{"formula": "freestanding (001)-oriented ZrO2 thin film 6 cation layers thick, cut from the ferroelectric orthorhombic Pca2_1 phase", "case": "polar axis c, 1×2 cell, with 1 × (O²⁻ added on the positive face and O²⁻ taken off on the negative face) per 53 Å² cell", "xc": "r2SCAN+rVV10", "remark": "not checked against measurements; the k-mesh can miss a band edge", "electron affinity of the P+ face measured from the bulk EC [eV]": 3.01, "electron affinity from the bulk CBM at the negative polar surface [eV]": 3.61}
{"formula": "freestanding (010)-oriented Hf0.5Zr0.5O2 thin film 6 cation layers thick, cut from the ferroelectric orthorhombic Pca2_1 phase", "case": "polar axis c, Hf and Zr in alternate planes, bare", "xc": "HSE06 on r2SCAN+rVV10 geometries", "remark": "not checked against measurements; the k-mesh can miss a band edge", "mean electron affinity χ of the two faces, referenced to the bulk conduction band minimum [eV]": 2.76}
{"formula": "freestanding (011)-oriented HfO2 thin film 7 cation layers thick, cut from the ferroelectric orthorhombic Pca2_1 phase", "case": "polar axis c, bare", "xc": "one-shot HSE06 on r2SCAN+rVV10 orbitals and geometries", "remark": "not checked against measurements; it may have no barrier to the lower form; only metastable; the k-mesh can miss a band edge", "electron affinity of the P+ face measured from the bulk EC [eV]": -0.12, "electron affinity from the bulk CBM at the negative polar surface [eV]": 1.94}